Calculated properties

revTPSS run on ZnPbSn2O6 (R3) (remark: doubtful: it includes the strain energy of another functional's geometry) finished: E_form = -1.52 eV atom⁻¹
PET-OMat-S (machine-learned potential) run on hexagonal Ga3Co2Ti3 (P-62m) finished: E_form = -0.48 eV atom⁻¹
HSE06 run on tetragonal PtRh6Co (P4/mmm) (remark: doubtful: it includes the strain energy of another functional's geometry) finished: E_form = -0.06 eV atom⁻¹
WC run on hexagonal In3RhIr2Zr3 (P-62m) (remark: doubtful: it includes the strain energy of another functional's geometry) finished: E_form = -0.68 eV atom⁻¹
PBEsol run on RhCoCdAl (F-43m) finished: E_form = -0.24 eV atom⁻¹
r²SCAN run on FeNiSi (P63/mmc) (remark: doubtful) finished: E_form = -0.32 eV atom⁻¹
PBEsol run on rhombohedral Zn2HgCd2Te5 (R3m), R3m ordered phase, 30% dissimilar pairs finished: E_form = -0.32 eV atom⁻¹
optB88-vdW run on monoclinic VNb4TaC3 (Cm) (remark: doubtful: it includes the strain energy of another functional's geometry) finished: E_form = -0.54 eV atom⁻¹
r2SCAN+rVV10 run on trigonal HgSiS (P3m1) finished: E_form = -0.07 eV atom⁻¹
r2SCAN+rVV10 run on monoclinic Au6MnTa (C2/m) (remark: doubtful: it includes the strain energy of another functional's geometry) finished: E_form = -0.11 eV atom⁻¹
HSE06 run on monoclinic IrTi5 (C2/m) finished: E_form = -0.38 eV atom⁻¹
r2SCAN+D3(BJ) run on monoclinic SnTa2TiS8 (P2/m) finished: E_form = -1.13 eV atom⁻¹
SCAN run on ZrIn2Ga (I4/mmm) (remark: doubtful: it includes the strain energy of another functional's geometry) finished: E_form = -0.45 eV atom⁻¹
PET-OMat-S (machine-learned potential) run on tetragonal In6NiCo (P4/mmm) finished: E_form = 0.06 eV atom⁻¹
rev-vdW-DF2 run on tetragonal In5LiLa (P4/mmm) (remark: doubtful: it includes the strain energy of another functional's geometry) finished: E_form = -0.34 eV atom⁻¹
LAK run on monoclinic VZr5C6 (C2/m) finished: E_form = -0.81 eV atom⁻¹